Formula; Space group; Case; Functional; Remark; Result
ε-bismuth(III) oxide; -; (100) biaxial strain, ε = -3%; DFT-PBEsol; -; "energy difference ΔE with respect to the unstrained lattice 9.717 meV per atom; mean in-plane stress (negative in compression) -3.037 GPa"
HfZrNbTe6; No. 156; (0001) biaxial strain, ε = +1.6%; HSE03; -; computed band gap 0.0 eV
LiHfPtTl; No. 216; -; B1WC; -; computed minimum direct band gap 2.520 eV
MoCr8; No. 139; -; vdW-DF3-opt2; -; computed band gap 0.0 eV
γ′-TiCo3; -; (110) biaxial strain, ε = -2.4%; MEAM (force field); -; "energy difference ΔE with respect to the unstrained lattice 15.35 meV per atom; mean in-plane stress (negative in compression) -8.917 GPa"
KSbSe2; No. 15; -; DFT-r2SCAN; -; computed minimum direct band gap 1.612 eV
Na2ZnSiS4; I-4; on the lattice of Na2ZnSiSe4; DSH; -; computed band gap 4.7 eV
Tl2Li3I5; No. 12; -; DFT-HSE06; -; cell volume per atom 35 Å3/atom
NbCr2C2; R-3m; -0.75% uniaxial strain along [1-100]; SevenNet-l3i5 (machine-learned potential); without LO-TO splitting; highest-frequency Γ mode without LO–TO splitting 687 cm^-1
W2CrSe4Te2; No. 156; -; r²SCAN+rVV10; "not the ground state; doubtful"; direction-averaged hole mass mh (harmonic mean) 1.487 m₀
HfNbN; Pmn21; -; DFT-HSE06; -; cell volume per atom 14 Å3/atom
cadmium metaborate; No. 66; -; DFT-r2SCAN; -; average electron effective mass 0.51 m₀